{"formula": "BiCa2F", "sg": "P2_1/c", "case": "(0 0 1) facet, 13.8-Å-thick slab", "xc": "HISS", "calculated band gap Eg [eV]": 1.74}
{"formula": "AlGaMg3N4", "sg": "Cc", "case": "substitutional In impurity at the Al site, 1/4 substitution", "xc": "HSE06", "calculated largest spacing between adjacent energy levels near the Fermi level [eV]": 2.890, "calculated occupied-unoccupied gap [eV]": 2.890}
{"formula": "Mn3Fe4", "sg": "R3", "case": "Al substituting for Fe (site 2 of 2), 1 in 20", "xc": "r2SCAN", "remark": "doubtful: the cells may be in different spin or electronic states, so their differences needn't come from the stated change", "lattice parameter a [Å]": 11.06, "lattice parameter c [Å]": 2.514, "average nearest-neighbor distance at the 8-coordinate dopant site [Å]": 2.584, "atomic volume change ΔΩ/Ω0 [%]": 13.27}
{"formula": "Y3GeTe2", "sg": "P-3m1", "case": "neutral Te-on-Ge antisite, 24-atom cell", "xc": "HSE12", "average DOS within approximately ±0.4 eV of the Fermi level [states/eV per atom]": 0.326}
{"formula": "CuCo5", "sg": "P-6m2", "case": "(11-20) facet, 7.4-Å-thick slab", "xc": "HISS", "remark": "doubtful: the run may have ended in a false, metastable or unconverged electronic or spin state", "average DOS within approximately ±0.2 eV of the Fermi level [states/eV per atom]": 0.203, "spin polarization around the Fermi energy [%]": 33.20, "largest atomic spin magnetic moment [μB]": 2.201}
{"formula": "CaBa2S3", "sg": "Immm", "case": "(0 1 0) facet, 12.3-Å-thick slab", "xc": "r2SCAN", "specific surface energy [J/m^2]": 0.35}
{"formula": "RuCo3", "sg": "P-6m2", "xc": "PBEsol+SOC", "net magnetic moment μ [μB per atom]": 0.99}
{"formula": "Co2WVGe2", "sg": "Pmn2_1", "xc": "r2SCAN", "formation energy per atom [eV/atom]": -0.09}
{"formula": "TiWSi2C4", "sg": "P3m1", "case": "(11-20) facet, 6.3-Å-thick slab", "xc": "HSE06", "remark": "doubtful: it includes the strain energy of another functional's geometry", "specific surface energy [J/m^2]": 2.16}
{"formula": "IrFe4", "case": "(110)-oriented slab, ~9 Å slab cut parallel to {310} of the cubic parent structure, with Mo occupying the outermost Fe sites", "xc": "r2SCAN", "net magnetic moment μ [μB per atom]": 1.72}
{"formula": "ReUB4", "sg": "Cmmm", "xc": "rVV10+SOC", "average DOS within approximately ±0.4 eV of the Fermi level [states/eV per atom]": 0.657}
{"formula": "CdLiAgSiSe4", "sg": "I-4", "xc": "PBEsol", "CBM effective mass [m_e]": 0.16}